Cu₂CdSiTe₄(001) (I4̄2m)/PbS(100) (Fm3̄m) interface by r2SCAN+rVV10 with HSE06 band edges -> valence-band edge of Cu₂CdSiTe₄ above that of PbS 0.32 eV
F-43m InAs(110) on P-4m2 CdZnTe2(100) [zincblende (110)], fit 2 by r2SCAN+rVV10 with HSE06 band edges (remark: not checked against measurements) -> valence-band edge of InAs above that of CdZnTe₂ 0.06 eV, conduction-band edge of InAs above that of CdZnTe₂ -1.18 eV
Ru₅Si₃(110) (Pbam)/Si₃N₄(101̄0) (P6₃/m) interface by r2SCAN+rVV10 with HSE06 band edges (remark: this method failed a lab check: a barrier's change between two metals on one substrate) -> φ_Bn 3.56 eV, φ_Bp 2.23 eV
junction between SrₓPb₁₋ₓSnO₃ (x = 0.5) and SrHfO₃, strained to LaAl₀.₅Y₀.₅O₃ (001) by a dielectric-dependent hybrid with spin–orbit coupling -> valence-band edge of Sr₀.₅Pb₀.₅SnO₃ above that of SrHfO₃ 0.923 eV, theoretical band gap E_g of Sr₀.₅Pb₀.₅SnO₃ 3.347 eV, theoretical band gap E_g of SrHfO₃ 6.319 eV
junction between HgₓMg₁₋ₓSe (x = 0.3125) and AlₓGa₁₋ₓSb (x = 0.25), strained to CdSe (110) by HSE06 with spin–orbit coupling (remark: this method failed a lab check: barrier for electrons) -> conduction-band edge of Al₀.₂₅Ga₀.₇₅Sb above that of Hg₀.₃₁₂₅Mg₀.₆₈₇₅Se 0.702 eV
CuBr(100) (F4̄3m)/BeTe(100) (F4̄3m) interface, coincidence cell 2 by HSE06 hybrid DFT (remark: not checked against measurements) -> valence-band edge of CuBr above that of BeTe -0.14 eV, conduction-band edge of CuBr above that of BeTe -0.34 eV
AlGaAs₂(100) (P4̄m2) [zincblende (110)]/InGaAs₂(112) (P4̄m2) [zincblende (110)] interface, coincidence cell 3 by r2SCAN+rVV10 with dielectric-dependent hybrid r2SCAN band edges (remark: not checked against measurements) -> valence-band edge of AlGaAs₂ above that of InGaAs₂ -0.45 eV, conduction-band edge of AlGaAs₂ above that of InGaAs₂ 0.82 eV
a-Al₀.₆Zr₀.₄O₁.₄₆N₀.₁₆ gate dielectric on GaN by r2SCAN meta-GGA (remark: a learned potential made the glass) -> gate insulator density ρ_ins 4.093 g/cm^3, optical dielectric constant of the insulator 3.715
PdTe(0001) (P6₃/mmc) on Mg₂Sn(111) (Fm3̄m) by r2SCAN+rVV10 (remark: this method failed a lab check: work of separation) -> separation work 1.87 J/m2
RbLaS₂(101̄4) (R3̄m)/PtS₂(0001) (P3̄m1) interface by r2SCAN+rVV10 with HSE06 band edges -> valence-band edge of RbLaS₂ above that of PtS₂ -0.11 eV, conduction-band edge of RbLaS₂ above that of PtS₂ 2.12 eV
Rh2P on SiGe(001) by r2SCAN with HSE06 band edges (remark: this method failed its lab check) -> φ_Bn 0.59 eV, φ_Bp 0.44 eV
F-43m CdS(110) on F-43m CuBr(110) by r2SCAN+rVV10 (remark: not checked against measurements) -> valence-band edge of CdS above that of CuBr -1.53 eV, conduction-band edge of CdS above that of CuBr -0.88 eV
Pd₃Sn(100) (Pm3̄m) on Cu₂ZnSnSe₄(100) (I4̄) by r2SCAN+rVV10 (remark: this method failed a lab check: work of separation) -> separation work 2.20 J/m2
junction between β-(AlₓGa₁₋ₓ)₂O₃ (x = 0.375) and β-AlₓIn₁₋ₓGaO₃ (x = 0.75), strained to β-Al₀.₇₅Ga₁.₂₅O₃ (001) by a dielectric-dependent hybrid with spin–orbit coupling (remark: this method failed a lab check: barrier for holes) -> valence-band edge of β-Al₀.₇₅Ga₁.₂₅O₃ above that of β-Al₀.₇₅In₀.₂₅GaO₃ -0.045 eV
Ni(111) on Li3PO4(110) (lithiophosphate structure) by r2SCAN+rVV10 with HSE06 band edges -> φ_Bn 4.94 eV
AuIn2 on ZnO(000-1) by r2SCAN meta-GGA -> interfacial energy per unit area (γ_int) 0.79 J/m2
LiZnP(110) (F4̄3m)/BP(110) (F4̄3m) interface by r2SCAN+rVV10 with HSE06 band edges -> valence-band edge of LiZnP above that of BP -0.04 eV, conduction-band edge of LiZnP above that of BP -0.14 eV
Cd₂SeTe(110)–Ti₃Au interface by r2SCAN with HSE06 band edges (remark: this method failed its lab check) -> φ_Bn -0.44 eV, φ_Bp 1.54 eV
TiSe₂(0001) (P3̄m1) on YP(100) (Fm3̄m) by r2SCAN+rVV10 -> separation work 0.58 J/m2, shortest distance across the interface 3.08 Å, work function of TiSe₂ minus that of YP 1.46 eV
junction between GaAs₁₋ₓSbₓ (x = 0.5625) and GaAs₁₋ₓSbₓ (x = 0.8125), strained to InP (001) by HSE06 with spin–orbit coupling -> conduction-band edge of GaAs₀.₁₈₇₅Sb₀.₈₁₂₅ above that of GaAs₀.₄₃₇₅Sb₀.₅₆₂₅ 0.172 eV, valence-band edge of GaAs₀.₄₃₇₅Sb₀.₅₆₂₅ above that of GaAs₀.₁₈₇₅Sb₀.₈₁₂₅ -0.235 eV, theoretical band gap E_g of GaAs₀.₄₃₇₅Sb₀.₅₆₂₅ 0.693 eV, theoretical band gap E_g of GaAs₀.₁₈₇₅Sb₀.₈₁₂₅ 0.630 eV
InAlP₂(001)–Os interface by r2SCAN with HSE06 band edges (remark: this method failed a lab check: a barrier's change between two contacts on one III–V crystal; this method failed a lab check: a barrier's change between two nitrides or other such compounds on Si or Ge) -> φ_Bn 1.07 eV, φ_Bp 1.16 eV
CdTe(001)–YCu₅ interface by r2SCAN with HSE06 band edges (remark: this method failed its lab check) -> φ_Bn 0.22 eV, φ_Bp 1.02 eV
Co(100) (Fm3̄m) on Ba₂OTe(001) (P4/nmm) by r2SCAN+rVV10 (remark: this method failed a lab check: work of separation) -> separation work 0.83 J/m2
Sc₂Se₃(001) (Fddd) on SrTiO₃(110) (Pm3̄m) by r2SCAN+rVV10 -> separation work 1.33 J/m2, shortest distance across the interface 1.91 Å, interface dipole 0.08 eV
I-42d ZnGeP2(101) on I-42d ZnSiAs2(101), fit 2 by r2SCAN+rVV10 with dielectric-dependent hybrid r2SCAN band edges (remark: not checked against measurements) -> valence-band edge of ZnGeP₂ above that of ZnSiAs₂ -0.24 eV, conduction-band edge of ZnGeP₂ above that of ZnSiAs₂ -0.13 eV
TaB₂(0001) (P6/mmm) on 6H SiC(0001)B by r2SCAN+rVV10 (remark: this method failed a lab check: work of separation) -> separation work 5.32 J/m2
Ba₃P₂O₈(011̄5) (R3̄m) on BaAl₂Te₄(100) (P4/nbm) by r2SCAN+rVV10 -> separation work 0.46 J/m2, shortest distance across the interface 2.60 Å, interface dipole -1.25 eV
Ge/GaAs0.25P0.625Sb0.125 on GaAs(110) by HSE06 with spin–orbit coupling -> valence-band edge of Ge above that of GaAs₀.₂₅P₀.₆₂₅Sb₀.₁₂₅ 0.594 eV, theoretical band gap E_g of Ge 0.711 eV, theoretical band gap E_g of GaAs₀.₂₅P₀.₆₂₅Sb₀.₁₂₅ 1.554 eV
Ba₂NF(0001) (R3̄m)/LaOF(101) (P4/nmm) interface by r2SCAN+rVV10 with HSE06 band edges -> valence-band edge of Ba₂NF above that of LaOF 3.35 eV, conduction-band edge of Ba₂NF above that of LaOF -1.20 eV
IrSi on AlN(000-1) by r2SCAN with HSE06 band edges (remark: this method failed its lab check) -> φ_Bn 2.40 eV, φ_Bp 3.21 eV
c-BN(001)–RhSn₂ interface by r2SCAN meta-GGA -> interfacial energy per unit area (γ_int) 4.63 J/m2
H-terminated diamond(111)–Lu interface by r2SCAN meta-GGA -> interfacial energy per unit area (γ_int) 0.40 J/m2